{"compound": "LiSi2N3", "space_group": "Cmc21", "method": "DFT-LDA", "lowest optical-branch frequency at the BZ center (negative for an imaginary mode) [cm⁻¹]": 256.1, "average ε∞": 4.297, "orientationally averaged refractive index in the long-wavelength limit": 2.073}
{"compound": "SbNbS4", "space_group": "P-6m2", "method": "PBE+D3(BJ)", "remark": "without LO-TO splitting", "highest-frequency Γ mode without LO–TO splitting [cm⁻¹]": 377}
{"compound": "TiVSi2", "space_group": "Pmmm", "method": "GGA-PBE", "DOS within ~0.2 eV of EF [states/eV per atom]": 0.726, "mean carrier speed at the Fermi energy [10⁵ m/s]": 3.741}
{"compound": "CsAgGe2Cl6", "space_group": "P4/mmm", "method": "GGA-PBEsol", "formation enthalpy [eV per atom]": -0.89}
{"compound": "TiW2NbSi4", "space_group": "Pmm2", "system": "+2% uniaxial strain along [010]", "method": "BLYP", "remark": "doubtful: it relaxed to a cell whose proportions differ from the given one's by over 8%", "cell volume per atom [A^3/atom]": 16.0}
{"compound": "Pb2TiRuO6", "space_group": "Pmm2", "method": "AM05", "calculated bandgap energy [eV]": 0.00}
{"compound": "SnGe2WO8", "space_group": "Cmm2", "method": "PET-MAD-S 1.6 (machine-learned potential)", "cell volume per atom [A^3/atom]": 10.6}
{"compound": "In4CN3", "space_group": "Pm-3m", "method": "GGA-PBE", "DOS within ~0.2 eV of EF [states/eV per atom]": 0.334}